Calculated properties

| Crystal | Space group | System | Method | Remark | Result |
|---|---|---|---|---|---|
| the reaction MoO2I2* → MoOI2* + O* on Mo(110) precovered with 10.7 H per nm² | - | 1.12 nm² cell | r2SCAN+rVV10//rev-vdW-DF2 | the same calculation in rev-vdW-DF2 missed its lab check on clean surfaces' barriers | saddle-point energy with respect to the gaseous reactant -4.86 eV; ΔΔE_TS (covered − clean, each vs. gas phase) 1.69 eV |
| wurtzite zinc oxide | P63mc | Cu-S pair (Cu_Zn–S_O), charge 0, spin 1/2, about Cs symmetry, nucleus: Cu with 3 O at 1.91 to 2.12 Å and 1 S at 2.22 Å, part of the defect and with the most spin | r2SCAN on HSE06 geometries | - | Voronoi atomic spin population ρ 0.593 electrons |
| monoclinic HfO2 | P21/c | W on Hf's site next to interstitial H, net spin 1 μB at charge 0 and 2 μB at charge -1 | DFT-HSE06 | - | mass-weighted structural difference ΔQ = (Σ m_i ΔR_i²)^½ between charge states 0 and -1 3.38 amu^½ Å; largest atom displacement on changing charge state, 0/-1 0.29 Å |
| amorphous In-Ga oxide (In:Ga = 1:1) | - | O atom (neighbours In at 2.04 Å (which has 5 O), In at 2.06 Å (6 O), In at 2.10 Å (5 O); 2.69 Å from the defect) at an O vacancy (charge 0; the missing O was bonded to 3 In and 1 Ga; nearest metals In at 1.7 Å, Ga at 1.8 Å, In at 2.2 Å, In at 2.6 Å and Ga at 3.0 Å), 1 eV broadening, energy scale calibrated to ZnO's measured peak | LAK with a full core hole on r2SCAN geometries | not checked against measurements; a learned potential made the glass | σ_peak (O K-edge absorption, 1st of 3 peaks) 0.93 Mb; cross section at the 2nd of 3 maxima in the O K-edge NEXAFS 0.62 Mb; σ_abs at the 3rd of 3 O K-edge peaks 0.61 Mb |
| amorphous In-Zn oxide (In:Zn = 2:1) | - | H atom (of a hydroxyl; nearest O at 0.969 and 2.12 Å; its O has Zn at 2.05 Å (which has 5 O), In at 2.20 Å (6 O)) at interstitial H (charge +1; as a hydroxyl; nearest metals Zn at 2.4 Å, In at 2.6 Å, In at 2.8 Å, In at 2.8 Å and In at 3.4 Å) | HSE06 on r2SCAN geometries | such values missed their lab check, which had only other elements; a learned potential made the glass; includes a lasting rearrangement of the glass | ²H quadrupole coupling C_Q (eQV_zz/h) 0.295 MHz; η_Q 0.02 |
| amorphous In-Zn-O with In:Zn = 1:1 | - | O atom (of a hydroxyl; neighbours In at 2.11 Å (which has 5 O), In at 2.28 Å (5 O), In at 2.36 Å (5 O); H at 1.009 Å; 1.01 Å from the defect) at an O vacancy holding two H (charge +2; as one H on metal and a hydroxyl; the missing O was bonded to 3 In; nearest metals In at 1.9 Å, In at 2.3 Å, In at 2.7 Å, Zn at 3.3 Å and Zn at 3.4 Å) | LAK on r2SCAN geometries | such values missed their lab check; a learned potential made the glass; includes a lasting rearrangement of the glass; the sign means little, as η is near 1 | NQCC C_Q for ¹⁷O -3.97 MHz; η_Q 0.98 |
| theta-alumina | - | Ga-Si pair (Ga_Al–Si_Al), charge 0, spin 1/2, on the Al site with 4 O at a mean 1.77 Å and the Al site with 4 O at a mean 1.77 Å, about C1 symmetry, nucleus: Ga with 4 O at 1.84 to 1.95 Å, part of the defect, 2.56 Å from the atom with the most spin | DFT-HSE06 | this charge is never the stable one; the isotropic part lacks core polarization | ⁶⁹Ga principal hyperfine coupling constant (smallest in magnitude) 1611 MHz; middle principal value of A(⁶⁹Ga) by magnitude 1617 MHz; principal value of A(⁶⁹Ga) with the greatest magnitude 1765 MHz |
| 4H-SiC | P63mc | interstitial Ni, 4H polytype, charge +1, 1 unpaired electron, no free-carrier scattering, 1e20 defects/cm³ | PBEsol (partly with r2SCAN force constants) + T-matrix and Boltzmann transport | the same calculation in r2SCAN missed its lab check on dopants that give free carriers; the defect's scattering is probably a little low; leaves out scattering by the defect's spin or reorientation; rough, as its electronic state depends on the k-points; sensitive to a small gap between the defect's levels | mean phonon-defect scattering rate at 2 THz (force-constant perturbation only) 0.075 ns⁻¹; mean phonon-defect scattering rate at 3 THz (force-constant perturbation only) 0.42 ns⁻¹; mean phonon-defect scattering rate at 4 THz (force-constant perturbation only) 1.5 ns⁻¹; mean phonon-defect scattering rate at 6 THz (force-constant perturbation only) 12 ns⁻¹; mean phonon-defect scattering rate at 8 THz (force-constant perturbation only) 74 ns⁻¹; mean phonon-defect scattering rate at 12 THz (force-constant perturbation only) 110 ns⁻¹ |
| bare AlAs (001) slab with a c(4×4)β surface reconstruction | - | reaction H2(g) → H* + H* (dissociative adsorption) at the two atoms of one dimer (bare As and bare As), mid-block dimer, 1.28 nm² periodic cell | transition-state theory on rev-vdW-DF2//r2SCAN+rVV10 | r2SCAN+rVV10 missed its lab check on barriers | log10 of the gas-surface reaction rate in s⁻¹ per free site at a reactant gas pressure of 1 Torr and 400 °C -11.0; log10 of the gas-surface reaction rate in s⁻¹ per free site at a reactant gas pressure of 1 Torr and 550 °C -8.2; log10 of the gas-surface reaction rate in s⁻¹ per free site at a reactant gas pressure of 1 Torr and 700 °C -6.3 |
| Si(111) with one Cl on each top Si atom | - | etch step (*Si)2SiCl2 + Cl(g) → (*Si)SiCl3 + *Si• (Cl• breaking the Si-Si back bond; once the site has reacted with 1 Cl2), 1.15 nm^2 surface supercell | r2SCAN+rVV10 | this method missed its lab check on barriers; an adsorbed atom starts beneath the surface; includes the strain of a crowded layer; semilocal DFT tends to lower or remove radicals' barriers | activation barrier relative to the adsorbed state 0.28 eV |
| quartz (silica) | P3221 | F-S pair (F_O–S_O), charge 0, spin 1/2, about C1 symmetry, nucleus: O with 2 Si at 1.62 Å, 3.3 Å from the atom with the most spin | r2SCAN on HSE06 geometries | this charge is never the stable one; in a test radical the isotropic part was over 25% off the all-electron value | a_iso(¹⁷O) -8.11 MHz; uniaxial hyperfine constant b of the oxygen-17 nucleus (A∥ = a + 2b) -1.27 MHz |
| gas-phase conversion of Si(CH3)4 to SiBr(CH3)3 via protonolysis by HBr with release of CH4 | - | - | ωB97X-D3(BJ) | - | ΔS of reaction at 1 bar and 298 K 6.3 J/(mol K); zero-point energy difference (products minus reactants) 8.9 kJ/mol |
| gaseous MoF3Cl | - | name: chlorotrifluoromolybdenum | G0W0@ωB97X-D3(BJ)//ωB97X-D3(BJ) | not checked against measurements | E_B of occupied level 1 (numbered from the HOMO, degenerate levels grouped) 9.8 eV; E_B of occupied level 2 (numbered from the HOMO, degenerate levels grouped) 12.5 eV; E_B of occupied level 3 (numbered from the HOMO, degenerate levels grouped) 13.0 eV; E_B of occupied level 4 (numbered from the HOMO, degenerate levels grouped) 14.0 eV; E_B of occupied level 5 (numbered from the HOMO, degenerate levels grouped) 15.5 eV; E_B of occupied level 6 (numbered from the HOMO, degenerate levels grouped) 15.7 eV |
| A-type lanthanum oxide | - | Al-H pair (Al_La–H_i), charge +1, C1 but nearly Cs symmetry, local vibrational mode: the 7th highest of 7, shared by the defect's Al and H | DFT-r2SCAN | - | harmonic wavenumber shift Δν for ¹⁸O-for-¹⁶O substitution at one oxygen atom 1.80 Å from the defect's aluminum -11.3 cm^-1 |
| gas-phase abstraction Cu(Me-amd) + NH2 → Cu(CH3NC(CH3)NCH2) + NH3 | - | Me-amd: N,N'-dimethylacetamidinate | ωB97M-V//ωB97X-D3(BJ) | - | κ_Eck at 100 °C for the highest-lying TS 1; κ_Eck at 200 °C for the highest-lying TS 1; κ_Eck at 300 °C for the highest-lying TS 1; κ_Eck at 400 °C for the highest-lying TS 1 |
| hydrogenated amorphous silicon carbide (SiC:H) with 42% H (modelled as Si40C44H60) | - | reaction Si-H + HBr → Si-Br + H2 of one molecule with one Si-H bond, lowest found in a search over such bonds | PBE0-D3(BJ) on r2SCAN+rVV10 geometries | barely checked against measurements; the glass is a bond-switching model; probably about 0.2 eV too low, to judge by coupled cluster on molecules | barrier height ΔE‡ relative to the infinitely separated molecule and glass 0.40 eV |
| OCFO* → CO2* + F* on Cu(111) | - | - | rev-vdW-DF2 | - | C-F bond length in the transition state (breaking bond) 1.62 Å; transition-state imaginary-mode wavenumber with immobile slab atoms, sign dropped 70 cm^-1; Bader charge on the adsorbate in the transition state (net) -0.76 e; zero-point energy correction to the forward activation energy -0.06 eV |
| 4-layer InSe with AbbA CaaC AbbA BccB stacking | - | stacking written from the bottom layer up, anion sites capitalized | rev-vdW-DF2 | not checked against measurements; sensitive to the choice of valence shells | binding energy per interface between layers 15.86 meV/Å^2 |
| monoclinic gallium oxide | - | interstitial C atom (C_i), charge state +4, free-carrier scattering neglected, defect concentration 1 × 10²⁰ cm⁻³, directionally averaged | r2SCAN + T-matrix and Boltzmann transport | this method missed its lab check on dopants that give free carriers; the defect's scattering is probably a little low; probably a little high, from the phonon mesh | lattice thermal conductivity reduction at room temperature 49 %; increase in thermal resistivity at room temperature 52 m K/kW |
| amorphous In-Ga-O with In:Ga = 1:2 | - | O atom (bonded to 2 In and 1 Ga; 3.45 Å from the defect) at interstitial H (charge -1; as H on metal; nearest metals Ga at 1.5 Å, Ga at 2.8 Å, Ga at 3.0 Å, Ga at 3.3 Å and In at 3.4 Å) | LAK on r2SCAN geometries | such values missed their lab check; a learned potential made the glass; usually not the lowest form at this charge | NQCC C_Q for ¹⁷O 5.89 MHz |
| Ge(110) with one F on each top Ge atom | - | etch step (*Ge)(*GeF)2GeF + NH3(g) → (*Ge)(*GeF)2Ge(NH2) + HF(g) (NH3 replacing F), 1.36 nm^2 surface supercell | r2SCAN+rVV10 | this method missed its lab check on barriers | activation barrier relative to the adsorbed state 0.68 eV; apparent activation barrier relative to the separated reactants -0.31 eV; backward barrier from an intermediate 0.29 eV; maximum energy climb along the path through desorption, from any state to a later one 1.16 eV |
| monoclinic (P21/c) ZrO2 with Y on 3.12% of the cation sites, Gd on 3.12% of the cation sites and compensating vacancies on 1.56% of the O sites | - | stress-free, one quasi-random Zr30YGdO63 cell | r2SCAN+rVV10 | - | Z*(Y), mean 3.95 e; Z*(Zr), mean 5.27 e; Z*(Gd), mean 3.95 e; Z*(O), mean -2.63 e |
| monoclinic zirconia | - | Nb substituting for Zr (Nb_Zr), charge -1, spin 1, about C1 symmetry, nucleus: Nb with 7 O at 2.11 to 2.28 Å, part of the defect and with the most spin | r2SCAN on HSE06 geometries | not checked against measurements; the sign means little, as η is near 1 | C_Q(⁹³Nb) 39.3 MHz |
| the reaction N2H4* → NH2NH* + H* on Ir(111) precovered with 1.9 hfac per nm² | - | 1.61 nm² cell, hfac: hexafluoroacetylacetonate | RPBE//rev-vdW-DF2 | the barrier may be too high, as the path starts above the reactants' lowest state; the clean surface's cell may differ in width | ΔΔE_TS (covered − clean, each vs. gas phase) 0.10 eV |
| amorphous Ga-Zn-O with Ga:Zn = 1:5 | - | Ga atom (neighbours O at 1.82, 1.87 and 1.89 Å; H at 1.61 Å; nearest metal Ga at 2.75 Å; 1.61 Å from the defect) at an O vacancy holding one H (charge +1; as H on metal; the missing O was bonded to 1 Ga and 3 Zn; nearest metals Ga at 1.8 Å, Zn at 2.1 Å, Zn at 2.6 Å, Zn at 2.8 Å and Ga at 3.2 Å) | LAK ΔSCF on r2SCAN geometries | not checked against measurements; a learned potential made the glass; without the cell's charged background, about 0.2 eV higher per unit of positive charge | gallium 2p core-level binding energy minus its mean value in the film without defects 0.66 eV |
| CH3* on p-cymene-precovered Ru(10-15) (0.6 cymene/nm²) | - | 1.69 nm² cell, cymene: p-cymene | rev-vdW-DF2 | the search may have missed a lower arrangement of the layer | minimum bond length from adsorbed-species carbon to surface ruthenium 2.13 Å; longest intra-adsorbate C-H bond length 1.15 Å |
| H3PO4-induced splitting of the Si–N bond in a water-solvated silicon nitride cluster (Si(NH2)2F-NHSiH3) | - | 6 additional explicit water molecules, 1 M etchant, associative pathway, not the lowest path found | ωB97M-V/C-PCM//B3LYP-D4 | this method missed its lab check; ωB97M-V's Si-N barriers are far below those from measured etch rates | Gibbs energy of activation at 25 °C taken as the largest increase from the reactants or any preceding minimum 48.5 kJ/mol |
| GaAs (110) surface, bare before adsorption, with 2.2 × 10¹⁴ O atoms/cm² adsorbed | - | reaction H2O(g) → O(surface) + H2(g), 1.35 nm^2 surface supercell | rev-vdW-DF2//r2SCAN+rVV10 | r2SCAN+rVV10 missed its lab check on metals; a rebuilt layer, which a real surface needn't reach | mean differential reaction energy over the range from zero to this coverage -0.10 eV |
| wurtzite gallium nitride | - | Os substituting for Ga (Os_Ga), charge +3, spin 1, about C3v symmetry, nucleus: Ga with 4 N at 1.93 to 2.00 Å, 5.18 Å from the atom with the most spin | DD-PBE0 on HSE06 geometries | the isotropic part lacks core polarization | isotropic hyperfine parameter a(⁶⁹Ga) -1.64 MHz; Ga-69 dipolar hyperfine constant A_dip (A∥ = A_iso + 2A_dip) -0.02 MHz |
| amorphous In-Ga-Zn-O (In:Ga:Zn = 5:1:3) | - | O atom (bonded to 3 In and 1 Ga; to 2 In and 1 Ga without the defect; 3.03 Å from the defect) at interstitial H (charge -1; as H on metal; nearest metals Zn at 1.7 Å, In at 1.9 Å, Zn at 2.5 Å, Ga at 2.9 Å and In at 3.2 Å) | DFT-r2SCAN | such values missed their lab check; a learned potential made the glass; usually not the lowest form at this charge | NQCC C_Q for ¹⁷O 3.92 MHz; η_Q 0.72 |
| bilayer of boron phosphide on WSSe (S-W-Se from the bottom) in AbA Cb stacking | - | bottom-up stacking notation, uppercase anions, strained into a commensurate 1×1 cell | rev-vdW-DF2 | not checked against measurements | potential step ΔV (upper minus lower vacuum) 877.4 mV; frequency of the shearing vibration between rigid layers 27.4 cm^-1; rigid-layer breathing mode frequency 55.4 cm^-1 |
| non-polar orthorhombic (Pbcn) Hf0.5Zr0.5O2 with Se on 6.25% of the anion sites | - | σ = 0, single SQS configuration, Hf16Zr16O60Se4 | r2SCAN+rVV10 | - | effective coordination number of hafnium 5.5; mean bond length of hafnium atoms 2.090 Å; effective coordination number of zirconium 5.4; mean bond length of zirconium atoms 2.110 Å; effective coordination number of oxygen 2.9; mean bond length of oxygen atoms 2.098 Å |